At the ωB97X-D3(BJ) level, the reactant complex of the gas-phase protolysis MoO2Cl2 + CH3CH(CH3)OH → MoO2(CH3CH(CH3)O)Cl + HCl (singlet) shows a H-Cl distance (bond that the reaction forms) of 2.41 Å and a H-Cl Mayer bond order (bond that the reaction forms) of 0.03.
At the transition-state theory on r2SCAN+rVV10 level, methoxo(methyl)bis(methylcyclopentadienyl)hafnium adsorbed on a full inhibitor layer of acetic acid (bound by AcOH + OH* → C2H3O2* + H2O; 6.7 per nm²) on amorphous HfO2 with 6.7 OH/nm² (1.19 nm² cell, gas at 10 Pa) (remark: not checked against measurements; one patch of a glass that a learned potential made; with estimated vibrations) shows a log10 of the equilibrium fractional coverage by the intact molecule, ignoring reactions (250 °C) of -7.3.
At the PBE0-D3(BJ)//ωB97X-D3(BJ) level, the dissociative attachment process e + WHF → F⁻ + WH in the gas phase (remark: not checked against measurements) shows a thermochemical threshold energy at 0 K of 2.27 eV.
At the r2SCAN+rVV10 level, a freestanding (101)-oriented tetragonal ZrO2 (P42/nmc) thin film with a thickness of 5 cation layers (indexed on a 3.6 × 3.6 × 5.2 Å cell, 1×2 cell, bare) (remark: not checked against measurements) shows a mean bond length in cation layer 1 (counted from the surface, mean of both faces) of 2.135 Å, a mean bond length in cation layer 2 (counted from the surface, mean of both faces) of 2.157 Å and a mean bond length in cation layer 3 (counted from the surface, mean of both faces) of 2.159 Å.
At the r²SCAN level, an O atom (bonded to 3 In and 1 Zn; 2.86 Å from the defect) at an O vacancy holding two H (charge +2; as one H on metal and a hydroxyl; the missing O was bonded to 3 In and 1 Ga; nearest metals Ga at 1.7 Å, In at 2.3 Å, In at 2.6 Å, In at 2.9 Å and In at 3.3 Å) in amorphous In-Ga-Zn oxide (In:Ga:Zn = 3:1:1) (remark: not checked against measurements; a learned potential made the glass; without the cell's charged background, about 0.2 eV higher per unit of positive charge; with the core hole its sign may differ) shows an initial-state O 1s binding-energy shift (relative to its element's mean in the defect-free film) of 0.78 eV and an initial-state O 1s binding-energy shift (relative to the same atom without the defect) of 0.57 eV.
At the r2SCAN+rVV10//rev-vdW-DF2 level, H atom transfer from adsorbed CHCCHCO to the Si-terminated CoSi2(111) surface, leaving CCCHCO* (remark: the same calculation in rev-vdW-DF2 missed its lab check) shows an activation barrier from the adsorbed reactant of 1.49 eV and an energy of the transition state relative to the gas-phase reactant of -2.08 eV.
According to optB86b-vdW, an AbbA BaC-stacked antiparallel heterobilayer of HfS2 on GaS (sites lettered from the bottom, anions in capitals, strained to a common lattice) (remark: not checked against measurements) has a valence band maximum relative to the vacuum above of -6.298 eV and a conduction band minimum relative to the vacuum above of -5.322 eV.
According to RPBE, GaN (P63mc, No. 186) (wurtzite structure, in shear on (10-11) along [-12-10], other stresses relaxed) has a true shear stress (at 21% shear strain) of 17.5 GPa, a true shear stress (at 24.5% shear strain) of 19.4 GPa, a true shear stress (at 28% shear strain) of 20.8 GPa, a true shear stress (at 31.5% shear strain) of 21.3 GPa and a true shear stress (at 35% shear strain) of 20.8 GPa.
At the r2SCAN+rVV10 level, a cluster of 5 iridium atoms on the (101) face of α-cristobalite SiO2 bearing 4.9 silicon-bound CH3 groups per square nanometer (lowest flat-lying form) (remark: the flat form isn't level) shows a shortest Ir-Ir distance within the cluster of 2.34 Å, a shortest distance to a surface H atom of 1.91 Å, a net Bader charge on the cluster of -0.03 e, a net Hirshfeld spin moment on the cluster of 1.0 μB and an adhesion energy against the free cluster frozen in this shape (positive if bound) of 1.35 eV.
At the r2SCAN with semicore states level, an O atom (bonded to 2 In and 2 Zn at 1.98 to 2.38 Å) in amorphous In-Ga-Zn oxide (In:Ga:Zn = 5:1:6) (defect-free, quenched sample 1) (remark: such values missed their lab check; a learned potential made the glass; the sign means little, as η is near 1) shows a quadrupole coupling C_Q of ¹⁷O of 4.41 MHz.
According to LC-ωPBE-D3(BJ)/SMD//B3LYP-D4 with no outer waters, the aqueous conversion of [MoF3(OH)2(H2O)]⁻ (distorted octahedral, triplet) to [MoOF3(H2O)2]⁻ (octahedral, singlet) (balanced by liquid water) (remark: not checked against measurements) has a standard Gibbs energy change at 25 °C of 64.0 kJ/mol.
According to r2SCAN+rVV10 with HSE06 band edges, interstitial Ru in trigonal Te (P3121) (with the pure elements as reservoirs) (remark: an unsure finite-size correction; a lower state may be missing; not checked against measurements) has a formation energy with Fermi level in mid gap of 1.34 eV and a most stable charge with Fermi level in mid gap of 1 e.
At the RPBE on rescaled r2SCAN geometries level, a suspended (111)-oriented film, 4.95 nm in thickness, of Cu (Fm-3m, No. 225) (24 atomic layers) shows a density of states at the Fermi level of 0.313 states/(eV atom).
According to HSE, Mg on Zn's site next to interstitial O in InGaZnO4 (P2/m) (Ga and Zn ordered in rows, charge +1, spin 1/2, about Cs symmetry, nucleus: Ga with 5 O at 1.87 to 2.14 Å, 4.49 Å from the atom with the most spin, mean of 2 alike) (remark: the isotropic part lacks core polarization) has an isotropic ⁶⁹Ga hyperfine coupling a of -5.62 MHz and an axial ⁶⁹Ga hyperfine coupling b (A∥ = a + 2b) of 0.38 MHz.
According to a collision-limit estimate on ωB97M-V//PBE0-D3(BJ), the gas-phase reaction CoCp(CO)(NMe3) → CoCp(NMe3) + CO (remark: not checked against measurements; a ground state's spin is unsure) has a log10 of an upper bound on the high-pressure rate constant in s⁻¹ (200 °C) of 6.5, a log10 of an upper bound on the high-pressure rate constant in s⁻¹ (300 °C) of 8.5 and a log10 of an upper bound on the high-pressure rate constant in s⁻¹ (400 °C) of 9.8.
At the HSE06 on r2SCAN geometries level, one extra La atom in 7% F fluorosilicate glass (SiOF) (charge 0, mean over cells' lowest sites) (remark: not checked against measurements; the glass is a bond-switching model) shows a solution energy (against a free La atom) of -3.27 eV.
According to ωB97X-D3(BJ), gaseous SiF2 (name: silicon difluoride) has a zero-point energy of 0.128 eV.
At the TASK on r2SCAN geometries level, F-43m 3C-SiC with Te impurities filling 3.12% of the C sites (N_Te = 1.5×10²¹ cm⁻³) (periodic array of neutral dopants, at the undoped r2SCAN lattice, no spin-orbit coupling) (remark: the same calculation in HSE06 missed its lab check) shows an optical effective mass (undoped host with as many electrons in rigid bands) of 0.385 m_e and a unscreened plasma energy (undoped host with as many electrons in rigid bands) of 3.29 eV.
According to LAK on r2SCAN geometries, an H atom (neighbours Ga at 1.54 Å (which has 3 O); nearest O at 2.57 and 2.65 Å) at interstitial H (charge -1; as H on metal; nearest metals Ga at 1.5 Å, Ga at 2.7 Å, Ga at 2.9 Å, Ga at 3.1 Å and Ga at 3.4 Å) in amorphous form of Ga2O3 (remark: such values missed their lab check, which had only other elements; a learned potential made the glass; usually not the lowest form at this charge) has a quadrupole coupling C_Q of ²H of 0.083 MHz and a field-gradient asymmetry η of 0.10.
At the PBE0-D3(BJ)//ωB97X-D3(BJ) level, the gas-phase electron-impact dissociative ionization e + CH3I → CH3⁺ + I + 2e shows a thermochemical threshold energy at 0 K of 12.36 eV.
According to r2SCAN+rVV10 on rev-vdW-DF2 geometries, an ordered monolayer of the amine C18H39N (R-NH2 → RNH2*, R = octadecyl) on clean molybdenum (110) surface (3.58 molecules per nm², 1 per cell) (remark: this kind of calculation missed its lab check; such changes were mostly too negative) has a change in work function on coating of -2.34 eV.
According to r2SCAN on r2SCAN+rVV10 geometries, a surface Si atom (bonded to 4 Ni and Si, and to O of the adsorbate; 0.1 Å above the adsorbate-free surface's top heavy atom) beside reacted AlMe2(OiPr) (split into C4H10AlO (on Ni and Si) and CH3 (on Si)) on bare, unpassivated NiSi(010) (space group No. 62, Pnma setting, b shortest) (coverage 0.44 per nm²) (remark: the thin slab distorts; the surface is metastable, as it has a lower form; other products may be lower) has a Bader charge of Si (ground state) of 0.91 e and a Bader charge of Si (with the core hole, counting its charge) of 0.22 e.
According to GGA-PBEsol, wurtzite Al0.83Sc0.17N with Y on 2.08% of the cation sites (stress-free, one quasi-random Al39Sc8YN48 cell, lowest unconstrained path found for polarization reversal in 48 formula units) (remark: not checked against measurements) has a switching barrier of 73.0 meV per formula unit.
According to r²SCAN, W (Im-3m, No. 229) (in biaxial tension in (111), equal strains in the plane, free along its normal) has a mean in-plane true stress (at 0.8% biaxial strain) of 4.52 GPa, a mean in-plane true stress (at 2% biaxial strain) of 10.9 GPa, a mean in-plane true stress (at 4% biaxial strain) of 20.6 GPa, a mean in-plane true stress (at 6% biaxial strain) of 29.3 GPa, a mean in-plane true stress (at 8% biaxial strain) of 36.5 GPa and a mean in-plane true stress (at 10% biaxial strain) of 42.2 GPa.
At the HSE level, interstitial-type H defect near the boundary of non-crystalline HfO2 on non-crystalline InGa3Zn2O8 (0.9 Å into the amorphous InGa3Zn2O8 from interface 1, bonded to 1 O at charge +1, bonded to 1 O at charge -1) (remark: one site in one model; one charge is only metastable; includes a wider rearrangement of the stack; the H stays a proton, with its electrons on the stack's own atoms; this method missed its lab check; includes rebonding) shows a vertical level above valence band of amorphous InGa3Zn2O8 (charge 0 to +1) of 2.03 eV, a relaxation energy after the vertical transition (charge 0 to +1) of 3.10 eV and a mass-weighted displacement ΔQ between the charge states (+1/0) of 16.1 amu^½ Å.
According to RPBE//r2SCAN+rVV10, a neutral S atom on C's site in (000-1)-oriented 4H-SiC with its surface capped by H atoms (0.98 nm² cell) (remark: r2SCAN+rVV10 missed its lab check; includes a rearrangement of the surface) has a segregation energy from the fifth atomic layer to the third atomic layer (negative if favourable) of -0.17 eV.
According to r2SCAN+rVV10, perovskite-phase SrTiO3 with In occupying 1 of the Ti sites and F occupying 1 of the O sites in 4 formula units (lowest arrangement found, stress-free, space group P1) (remark: not checked against measurements) has a mean bond length of Sr of 2.714 Å, a shortest bond of Sr of 2.521 Å, an effective coordination number of Sr of 10.1, a largest displacement of Sr from its ideal site of 0.17 Å, a mean bond length of Ti of 1.938 Å and a shortest bond of Ti of 1.807 Å.
According to detailed balance with unit sticking on optB88-vdW//rev-vdW-DF2, Al(N(CH3)2)2Cl adsorbed on Al/Sc-terminated Al3Sc(111) (remark: the same calculation in rev-vdW-DF2 missed its lab check on binding energies) has a log10 of the desorption rate constant in s⁻¹ (200 °C) of -3.5, a log10 of the desorption rate constant in s⁻¹ (300 °C) of 0.5 and a log10 of the desorption rate constant in s⁻¹ (400 °C) of 3.2.
According to HSE, ZrO2:Sc (12.5 cat%) in the monoclinic P21/c phase with compensating V_O on 3.12% of sites (stress-free, one quasi-random Zr28Sc4O62 cell) (remark: not checked against measurements) has a shortest edge of the pseudocubic cell of 5.163 Å, a middle edge of the pseudocubic cell of 5.178 Å and a longest edge of the pseudocubic cell of 5.313 Å.
At the ωB97M-V/SMD//B3LYP-D4 level, the aqueous reaction of the HF2⁻ ion with Ge(OH)3-NHGe(OH)3 (a model cluster for the oxidised surface of germanium nitride) that breaks the Ge–N bond (3 further explicit waters, etchant at 1 mol/L, an alternative to the lowest path found, associative path) (remark: this method missed its lab check) shows a Gibbs energy barrier at 25 °C (largest rise from the reactants or any minimum reached first) of 28.3 kJ/mol.
At the optB88-vdW//rev-vdW-DF2 level, decomposition of adsorbed Ti(NH3)F to adsorbed TiF and adsorbed NH3 on N/Ti-terminated TiN(100) (remark: this method puts whole depositions too far uphill) shows a reaction energy (each species adsorbed separately) of 0.34 eV.
According to rev-vdW-DF2, SiHCl2* → SiCl2* + H* on Si/Ti-terminated Ti5Si3(0001) (remark: the program warned about an electronic state) has a Si-H distance in the transition state (breaking bond) of 2.10 Å, a magnitude of the transition state's imaginary frequency (rigid slab) of 559 cm-1, a net Bader charge on the adsorbate in the transition state of -1.22 e and a zero-point correction to the forward barrier of -0.05 eV.